crystal, symmetry, system, functional, volume [Å³/atom]
NiAgCu5, R3m, -1% biaxial strain in the (0001) plane, HSE, 12